* ordered PtS₀.₅Se₁.₅, two-dimensional crystal: EV93 (remark: doubtful) electron affinity χ 4.10 eV
* ordered W₀.₅Mo₀.₅S₁.₅Te₀.₅ [No. 8], two-dimensional crystal, 2L: r²SCAN+D3(BJ) (remark: doubtful) electron affinity χ 5.52 eV
* VPO₅ [No. 129], two-dimensional crystal, 1-layer: HISS electron affinity χ 5.43 eV
* CuC2NH2Br [P-1], sheet, 1 layer: HISS electron affinity χ 3.35 eV
* Sr₂HfBiO₆(010) [No. 14], 11.9 Å thick film: r²SCAN+rVV10 electron affinity χ 3.72 eV
* TiP₂O₆F₂ [No. 147], two-dimensional crystal, 1-layer: r²SCAN+D3(BJ) electron affinity χ 5.10 eV
* PbCdSe₂(101̄0) [No. 186], 3.7 Å thick film: GGA-PBEsol electron affinity χ 3.92 eV
* HfS₂(001) [No. 227], 5.1 Å thick film: GGA-PBEsol electron affinity χ 4.56 eV
* PdCl₂, neutral Vac_{Cl} defect in a sheet, calculated in a cell of 36 atoms: HSE electron affinity χ 5.22 eV
* ordered AlAs₀.₅Sb₀.₅(112̄0) [No. 156], 6.3 Å thick film: HSE electron affinity χ 4.30 eV
* ordered In₀.₂Al₀.₈As₀.₂Sb₀.₈(112̄0) [No. 160], 6.5 Å thick film: HISS electron affinity χ 4.69 eV
* K₂OsO₂Cl₄(101) [No. 139], 16.3 Å thick film: DFT-LDA electron affinity χ 4.49 eV
* HfVSnS₆ [No. 8], two-dimensional crystal, 2L: r²SCAN+rVV10 electron affinity χ 6.20 eV
* ordered BaZnSi₀.₅Sn₀.₅(112̄0) [No. 187], 9.0 Å thick film: GGA-PBEsol electron affinity χ 3.06 eV
* ordered Hf₀.₆Ti₀.₄SSe [No. 8], two-dimensional crystal, 2L: r²SCAN electron affinity χ 5.53 eV
* CaPb₂Br₆, two-dimensional crystal: WC electron affinity χ 3.89 eV
* BeCdSn2As4 [I-4], (100) surface, 11.6 Å film: HSE electron affinity χ 3.83 eV
* ordered MgSn₀.₅Si₀.₅P₂(100) [No. 82], 5.8 Å thick film: N12-SX electron affinity χ 3.52 eV
* Cd4HgTe5 [I-4m2], (100) surface, 6.9 Å film: rev-vdW-DF2 electron affinity χ 3.88 eV
* ordered InP₀.₅As₀.₅(110) [No. 31], 8.2 Å thick film: rev-vdW-DF2 electron affinity χ 4.22 eV
* GeO [No. 29], two-dimensional crystal, 1-layer: LAK electron affinity χ 2.39 eV
* ordered Sc₀.₇₅Ga₀.₂₅N(010) [No. 12], 4.7 Å thick film: r²SCAN+rVV10+SOC electron affinity χ 3.00 eV
* Cs₅H₄Br(010) [No. 12], 9.1 Å thick film: GGA-PBEsol electron affinity χ 0.84 eV
* Cu₂SiSe₃(100) [No. 36], 5.7 Å thick film: GGA-PBEsol electron affinity χ 4.00 eV